First-principles data

Within r²SCAN, melt-quenched amorphous SiCaOxNy (Si:Ca = 90:10, O:N = 25:75) (remark: a learned potential made the glass) is found to have a zero-frequency dielectric constant of 8.33.

Within r²SCAN, amorphous Ta59Al28Ge13 oxide (remark: a learned potential made the glass) is found to have a zero-frequency dielectric constant of 12.3.